Simulation summary

1. Ba7FeB6O18 (R-3): r²SCAN+U theoretical VBM-to-CBM gap of the insulating spin channel 2.61 eV
2. ZnIr3B2 (Pmma): DFT-r2SCAN reflectance at 450 nm 44 %, reflectance at 550 nm 45 %, reflectance at 633 nm 45 %, reflectance at 650 nm 45 %
3. AlNi7Sb2As2 (I4/mmm): DFT-r2SCAN ΔH_f -0.29 eV atom⁻¹
4. CuPd2Mg (Fm-3m): DFT-r2SCAN shear elastic modulus 53.7 GPa, modulus of elasticity in tension 142 GPa, Poisson's ratio 0.33, crystallographic density D_x 8.78 g/cm3, K 137 GPa, Ranganathan–Ostoja-Starzewski anisotropy index 1.7
5. Sn2Sc2Ba2O (I4/mmm): DFT-r2SCAN elastic constant C11 88.9 GPa, elastic constant C12 43.7 GPa, elastic constant C13 18.1 GPa, elastic constant C33 55.7 GPa, elastic constant C44 21.5 GPa, elastic constant C66 71.4 GPa
6. Bi4Pd3Ca2 (I4/mmm): r²SCAN+rVV10 ε_2 at 0.5 eV excluding the intraband (Drude) term 66, ε_2 at 0.75 eV excluding the intraband (Drude) term 52, ε_2 at 1 eV excluding the intraband (Drude) term 39, ε_2 at 1.25 eV excluding the intraband (Drude) term 28, ε_2 at 1.5 eV excluding the intraband (Drude) term 20, ε_2 at 2 eV excluding the intraband (Drude) term 10
7. BiPbCa4F (Cmcm): r²SCAN+rVV10 6p orbital population per Bi atom (occupied states) 4.9, occupied Bi 6p band centre relative to the VBM -2.22 eV, 2p orbital population per F atom (occupied states) 5.8, occupied F 2p band centre relative to the VBM -8.33 eV
8. CrMgO3 (Pnma): r²SCAN+U shifted to the HSE06 gap theoretical onset energy in excess of the band gap E_g 0.15 eV, energy at which direct absorption first reaches 10 per micrometre 1.83 eV, α at 589 nm (direct transitions only) 60 per μm, theoretical maximum power conversion efficiency of a 0.5 μm thick solar cell from direct absorption 24.0 %
9. C13H11Cl2N2Sb (P21/m): r²SCAN+rVV10 2p orbital population per N atom (occupied states) 3.5, occupied N 2p band centre relative to the VBM -5.37 eV, 1s orbital population per H atom (occupied states) 0.7, occupied H 1s band centre relative to the VBM -5.73 eV, 2p orbital population per C atom (occupied states) 2.8, occupied C 2p band centre relative to the VBM -5.22 eV
10. WNb3Ta4 (Pmna): DFT-r2SCAN nearest-neighbour Ta–Ta distance 2.82 angstrom, shortest Ta–W bond length 2.82 angstrom, shortest Ta–Nb bond length 2.83 angstrom, nearest-neighbour Nb–Nb distance 2.86 angstrom
11. AuTi4SbN2 (P-6m2): DFT-r2SCAN volume-normalized absorption cross section of a small nanosphere in water (400–700 nm) 17 μm²/μm³, volume-normalized absorption cross section of a small nanosphere in water (700–1350 nm) 4.7 μm²/μm³
12. MgRh6Bi4 (P-6m2): DFT-r2SCAN lightness (L*) 77, redness (a*) 0.00, CIE b* 1, chroma (C*_ab) 1
13. Ga2ZnLa3 (P4/mmm): DFT-r2SCAN 5d orbital population per La atom (occupied states) 2.3, E_F-referenced center of mass of the occupied La 5d partial DOS -1.73 eV, 4f orbital population per La atom (occupied states) 0.2, E_F-referenced center of mass of the occupied La 4f partial DOS -0.90 eV, 3d orbital population per Zn atom (occupied states) 9.9, E_F-referenced center of mass of the occupied Zn 3d partial DOS -7.17 eV
14. RuMnBi2O8 (Cmmm): DFT-HSE06 theoretical energy gap 0.00 eV
15. Sr3SbO6 (R-3): DFT-r2SCAN volume 15.5 Å^3/atom
16. AlZnFe7Zr3 (R3m): DFT-r2SCAN volume 14.4 Å^3/atom
17. C20H26CoF8N4O10 (P-1): r²SCAN+rVV10 mean Co spin moment together with the spin it induces in its surroundings 3 Bohr magnetons
18. Ga6ZnAg (C2/m): DFT-r2SCAN Drude plasma energy ħΩ_p 6.56 eV, Fermi-surface rms average of v_F 9.88 ×10⁵ m/s, bulk resistivity × electron mean free path 11.9 ×10⁻¹⁶ Ω m², minimum plasma energy ħω_p 5.63 eV, maximum Drude plasma frequency 7.13 eV, ρλ product along the best axis 10.3 ×10⁻¹⁶ Ω m²
19. Cu2Pt5Pd2 (C2/m): DFT-r2SCAN ΔH_f -0.08 eV atom⁻¹
20. Al2Ir2Mg (P4/mbm): DFT-r2SCAN Re(ε) at 633 nm -3.3, ε″(633 nm) 16
21. Cr2MnAsO8 (Cmmm): r²SCAN+U reflectance at 450 nm 24 %, reflectance at 550 nm 21 %, reflectance at 633 nm 18 %, reflectance at 650 nm 17 %
22. NpInRb2O6 (Fm-3m): DFT-r2SCAN conduction-band density-of-states effective mass 48 m_0, effective DOS N_c (T = 300 K) 8.4e+21 cm⁻³, CB1–CB2 separation 0.86 eV, hole effective mass 2.5 m_0, hole DOS effective mass 17 m_0, valence-band effective DOS at 300 K 1.7e+21 cm⁻³
23. SnMnGeO6 (P42nm): r²SCAN+U shifted to the HSE06 gap zero-frequency electronic refractive index 2.23, ε_inf 4.98, n at 589 nm 2.33, birefringence in the long-wavelength limit 0.131, optical birefringence at 589 nm 0.134, energy at which direct absorption first reaches 1 per micrometre 3.32 eV
24. Ga3Rh4La2Ca (P-4m2): DFT-r2SCAN EFG V_zz (Ca) 2.94 ×10²¹ V/m², EFG asymmetry parameter η at the Ca site 0.00, modulus of the calcium nuclear quadrupole coupling e²Qq/h 2.90 MHz, highest NQR transition frequency for Ca 0.622 MHz, EFG V_zz (La) -5.68 ×10²¹ V/m², EFG asymmetry parameter η at the La site 0.11